{"compound": "hydroxylated wurtzite ZnO(0001) (5.6 bridging OH/nm²)", "system": "surface Zn atom (bonded to 4 O; 1.3 Å below the adsorbate-free surface's top heavy atom; one of 3 alike) beside reacted AlEt3 (split into C4H10Al (on O) and C2H5 (on Zn)), coverage = 0.92/nm2", "method": "r2SCAN ΔSCF on r2SCAN+rVV10 geometries", "remark": "its lab check passed, but had no case like this; the slab has an unscreened polarization field; other products may be lower", "final-state (screening) contribution to the Zn 2p3/2 binding energy shift from the substrate line [eV]": 0.20}